{"formula": "trigonal TiAsI", "sg": "No. 156", "xc": "DFT-LDA", "average volume per atom [Å³ per atom]": 23.7}
{"formula": "beta-Ge3N4", "sg": "No. 176", "xc": "HSE", "calculated width of the largest electronic gap close to E_F [eV]": 3.400, "calculated HOMO-LUMO gap [eV]": 3.400}
{"formula": "trigonal MgZnO2", "sg": "No. 156", "case": "neutral magnesium vacancy (site 3 of 3), 36-atom cell", "xc": "GGA-PBE", "remark": "doubtful: the moment doesn't fit the electron count, so bands are partly filled on this k-mesh", "M_tot per cell [μB]": 1.754, "maximum atom-resolved spin moment [μB]": 0.319}
{"formula": "orthorhombic PtSi", "sg": "No. 62", "case": "(010) surface plane, 7.3 Å film", "xc": "GGA-PBE", "average nearest-neighbor distance ⟨d_NN⟩ [Å]": 2.390, "vertical distance between the film's topmost and bottommost nuclei [Å]": 5.407, "smallest interatomic separation [Å]": 2.363}
{"formula": "tetragonal CsOs2O6", "sg": "No. 141", "case": "oxygen-site carbon, 1 in 24", "xc": "GGA-PBE", "remark": "doubtful: it includes the strain energy of another functional's geometry", "substitutional energy [eV]": 3.72}
{"formula": "TaNbC", "sg": "P3m1", "case": "(11-20) surface, 6.2 Å film", "xc": "GGA-PBEsol", "work function φ [eV]": 3.56}
{"formula": "AlCl3", "case": "neutral chlorine vacancy in a sheet, 32-atom cell, Al-rich", "xc": "DFT-LDA", "formation enthalpy [eV]": 2.00}
{"formula": "In8AlGaP6As4", "sg": "P1", "xc": "PET-OMAD-S (machine-learned potential)", "modulus of rigidity (Hill average) [GPa]": 29.57, "Hill Young's modulus E_H [GPa]": 76.55, "highest phonon frequency at q = 0 for the cell used in the calculation [cm⁻¹]": 364.5, "excess enthalpy over a mechanical mixture of Cm In4GaP3As2 and Cm In4AlP3As2 [meV per atom]": 0.205, "Hill-averaged Poisson ratio": 0.294, "estimated Vickers hardness (empirical correlation) [GPa]": 4.465}
{"formula": "Fe", "sg": "Fm-3m", "case": "(001) surface, 8.5 Å film", "xc": "GGA-PBE", "remark": "doubtful: it includes the strain energy of another functional's geometry", "specific surface energy [J/m2]": 3.42, "experiment": "Fe (phase not stated): mean surface energy 2.1 J/m² (generally measured just below melting point)"}
{"formula": "rhombohedral Zn3CdCl8", "sg": "No. 166", "xc": "PET-OMat-S+D3(BJ) (machine-learned potential)", "elastic constant C44 [GPa]": 4.93, "Hill-averaged Poisson ratio": 0.302}
{"formula": "ThSiO4", "sg": "I41/amd", "case": "(110) surface, 12.6 Å film", "xc": "r²SCAN", "specific surface energy [J/m2]": 1.26}
{"formula": "Ga4SbP3", "sg": "P-43m", "xc": "PET-MAD-S 1.6 (machine-learned potential)", "ΔE_f [eV atom⁻¹]": -0.38}